{"compound": "wurtzite-structure GaN containing 12.5 at.% magnesium and 4.17 at.% tungsten relative to total cations", "system": "stress-free, one quasi-random Ga40Mg6W2N48 cell, uniform polarization reversal through the layered hexagonal structure", "method": "r2SCAN+rVV10", "remark": "this method missed its lab check; real films switch at far lower fields", "intrinsic coercive field from the path's steepest slope (forward) [MV/cm]": 30.8, "intrinsic coercive field from the path's steepest slope (backward) [MV/cm]": 31.1}
{"compound": "substitutional Sc on one Si site 3.0 Å below the Si-terminated NiSi₂(111) surface", "method": "BEEF-vdW on rescaled rev-vdW-DF2 geometries", "remark": "the same calculation in rev-vdW-DF2 missed its lab check on pure metals", "substitution energy (Sc taken from solid Sc, Si returned to solid Si) [eV]": -0.87, "segregation energy (from the like site 4.6 Å deep, negative if this site is favored) [eV]": -0.28}
{"compound": "hydroxylated monoclinic HfO2(-111), with 2.3 terminal OH and 2.3 bridging OH per nm²", "system": "I atom (bonded to Si; one of 2 alike) of intact adsorbed SiI4, coverage 0.76 per nm²", "method": "r2SCAN on r2SCAN+rVV10 geometries", "remark": "partly dissociated, with a bond stretched by over 18%; at best metastable, as a reacted form is lower", "Bader charge of I (ground state) [e]": -0.41, "Bader charge of I (with the core hole, counting its charge) [e]": 0.12, "adsorbate's gain of Bader electrons with the core hole (which overstates the charge transfer)": 0.15, "range of the initial-state I 3d5/2 shifts over the like atoms (highest less lowest) [eV]": 0.12}
{"compound": "additional Cl atom in a-Ta₅₀C₂₅N₂₅", "system": "in one cell, at the most stable site, with nearby atoms Ta 2.40, Ta 2.44, C 2.56, Ta 2.63, C 2.75 Å away, without zero-point energy", "method": "RPBE on rescaled r2SCAN geometries", "remark": "not checked against measurements; the glass itself settled at a site, which makes this unsure; a most stable site has a host atom moved to another place, and a lower one may have been missed; a learned potential made the glass", "solution energy at the most stable site (per atom, from Cl2 gas) [eV]": -0.34}
{"compound": "the reaction SiH* → H* + Si* on Ru(0001) precovered with 11.8 F per nm²", "system": "1.02 nm² cell", "method": "harmonic transition-state theory on r2SCAN+rVV10//rev-vdW-DF2", "remark": "the same calculation in rev-vdW-DF2 missed its lab check on clean surfaces' barriers; only an estimate, as no saddle converged", "log10 of the backward rate constant in s⁻¹ (300 °C, per site at unit coverages)": 11.4}
{"compound": "Hf–Cp bond cleavage in CpHf(N(CH₃)₂)2* yielding Hf(N(CH₃)₂)2* and surface-bound Cp on the Hf/N termination of HfN(100)", "method": "rev-vdW-DF2", "remark": "this method puts whole depositions too far uphill", "reaction energy (each species adsorbed separately) [eV]": 0.15}
{"compound": "oxygen vacancy (V_O) close to the interface between amorphous ZrO₂ and amorphous SiO₂", "system": "1.4 Å into the amorphous SiO2 from interface 2, at a site bonded to 2 Si + 1 Zr", "method": "TASK", "remark": "one site in one model; a metastable level in HSE06; the same calculation in HSE06 missed its lab check", "transition level above valence band of amorphous ZrO2 (+2/+1) [eV]": 3.45, "transition level above valence band of amorphous ZrO2 (+1/0) [eV]": 2.80}
{"compound": "adsorbate-free Ta(110)", "system": "C atom (in CH3In; bonded to 3 H and In) of reacted InMe3 (split into CH3In (on Ta) and 2 × CH3 (on Ta)), coverage 0.81 per nm²", "method": "r2SCAN ΔSCF on r2SCAN+rVV10 geometries", "remark": "its lab check passed, but had no case like this; other products may be lower; a charge-transfer final state, so the main line may lie higher", "core-level C 1s binding energy (from the Fermi level, calibrated to one measured line) [eV]": 283.60}